DFT results

According to r²SCAN, tetragonal TaVNbRu (P4mm, #99) has a calculated electronic band gap of 0.00 eV.